First-principles data

compound & space group & system & theory & remark & result \\
\hline
HfZrSi$_{2}$ & #26 & (010)-oriented surface, 15.7 Å thick & DFT-PBEsol & - & avg. NN distance r$_{NN}$ 2.560 angstrom; film thickness measured between the outermost atomic centers 14.67 angstrom; closest atom–atom distance 2.408 angstrom \\
Ge2SeTe & P21/m & sheet, 1 layer & rev-vdW-DF2 & - & CBM depth below vacuum 3.5 eV \\
Ni2AsBi & P-6m2 & - & DFT (LDA) & doubtful: it includes the strain energy of another functional's geometry & ΔH$_{f}$ -0.1 eV/atom \\
In$_{5}$AlN$_{6}$ & #156 & neutral interstitial nitrogen, pure-element reservoirs, 36-atom supercell & SevenNet-l3i5+D3(BJ) (machine-learned potential) & - & energy of formation 1.2 eV \\